Task: estimate the PET-OMat-S (machine-learned potential) result for TiAgGa2 [P4/mmm].
Answer: atomic volume 16.4 Å³ per atom

Task: estimate the PBE result for O3-NaScO2.
Answer: computed direct gap Eg,dir 4.640 eV

Q: What does LDA give for SnSi3C4 [P-43m]?
A: The a-axis lattice constant is 4.492 Å, the ρ_calc is 4.599 g/cm³, the avg. NN distance rNN is 1.925 Å, the d_min(Sn–first shell) is 2.089 Å and the distance from tin to the furthest atom in its first coordination sphere is 2.089 Å.

Task: estimate the r2SCAN+D3(BJ) result for GeO2 [P6222] (on the lattice of TiO2) (remark: doubtful).
Answer: hole effective mass mh* harmonically averaged over directions 4.391 m0

Task: estimate the PBEsol result for cotunnite SrF2.
Answer: hole effective mass mh* harmonically averaged over directions 2.130 m0

Q: What does LDA give for TiNb [P3m1]?
A: The density of electronic states g(E) within roughly 0.2 eV on either side of the Fermi level is 1.427 states/eV per atom.

Task: estimate the PBE result for Au.
Answer: B0 142 GPa
Experimentally, it has a bulk modulus of 173.2 GPa (fcc, 293 K).

Q: What does PBE give for CuBiF4 [R-3m] (at 5 GPa)?
A: The atomic volume is 13.8 Å³ per atom.

Task: estimate the r2SCAN result for Ti3Pd3Ga2B [Amm2].
Answer: density of electronic states g(E) within roughly 0.2 eV on either side of the Fermi level 0.651 states/eV per atom

Q: What does LDA give for In2GaAl3As6 [P3m1] (remark: doubtful: it includes the strain energy of another functional's geometry)?
A: The enthalpy of formation is -0.31 eV/atom.

Q: What does PBE give for a sheet of CrI3 (in-plane εxx = εyy = +0.75%)?
A: The maximum atom-resolved spin moment is 3.199 Bohr magnetons.

Task: estimate the PET-MAD-S 1.6 (machine-learned potential) result for ZnBiF6 [R-3] (+1.2% [0001] uniaxial strain) (remark: doubtful: it relaxed to a cell whose proportions differ from the given one's by over 8%).
Answer: atomic volume 14.5 Å³ per atom

Q: What does optB88-vdW give for Si2CGe [Pmm2]?
A: The atomic volume is 16.0 Å³ per atom.

Task: estimate the PBE+D3(BJ) result for 2H-SiC [P63mc] (started as wurtzite) (remark: doubtful: it includes the strain energy of another functional's geometry).
Answer: enthalpy of formation -0.31 eV/atom
Measurements on SiC (β, cubic, F-43m) find a formation enthalpy of -65.3 kJ/mol (298 K).

Task: estimate the PET-OMat-S (machine-learned potential) result for In2PAs [P-4m2] (remark: without LO-TO splitting).
Answer: highest phonon wavenumber at q = 0 (without LO–TO splitting) 282 cm^-1

Task: estimate the PBE result for TaTiGeSi3 [C2].
Answer: ρ_calc 7.179 g/cm³, avg. NN distance rNN 2.575 Å, a-axis lattice constant 4.865 Å, unit cell dimension b 8.422 Å, lattice constant c 4.985 Å and lattice angle β of the conventional cell 119.1 °

Q: What does PBE give for a sheet of Si2AsP (in-plane εxx = εyy = -1%)?
A: The strain energy per atom is 2.072 meV atom⁻¹ and the mean in-plane stress (σxx + σyy)/2 (negative in compression) is -1.030 N/m.

Task: estimate the HSE06@PBE result for GaAl2As3 [I-4m2] (-1% uniaxial strain along [001]).
Answer: computed direct gap Eg,dir 1.955 eV

Task: estimate the PBE result for SnSi5Ge6 [C2] (+2% [010] uniaxial strain).
Answer: CBM effective mass 0.13 m0

Task: estimate the PBE result for GaSbP2 [P-4m2] (at 1.5 GPa).
Answer: density of states at the Fermi energy 0.451 states/eV per atom and mean carrier speed at the Fermi energy 5.382 10⁵ m/s

Q: What does HSE06@PBE give for W2Mo2Se3Te5 [P3m1]?
A: The computed direct gap Eg,dir is 1.276 eV.

Q: What does r2SCAN give for cubic Cd2SnO4?
A: The G_Hill is 40.70 GPa, the E_Hill is 111.8 GPa, the C11 is 191.2 GPa, the C12 is 125.2 GPa and the C44 is 46.82 GPa.

Q: What does PBEsol give for CoNiGeSi [P4mm] (same cell size and shape as PtNiGeSi) (remark: doubtful)?
A: The electron spin polarization in an energy window around EF is -44.89 %.

Q: What does PBEsol give for HfSi [Cmmm]?
A: The density of electronic states g(E) within roughly 0.2 eV on either side of the Fermi level is 0.426 states/eV per atom.